Computed values

We ran r2SCAN+rVV10 on KNbO₃ with the perovskite structure ((001) film at +3% biaxial strain, space group Amm2) (remark: not checked against measurements) and found that its mean bond length of K is 2.853 Å, its shortest bond of K is 2.721 Å, its effective coordination number of K is 11.6, its largest displacement of K from its ideal site is 0.16 Å, its mean bond length of Nb is 1.942 Å and its shortest bond of Nb is 1.861 Å.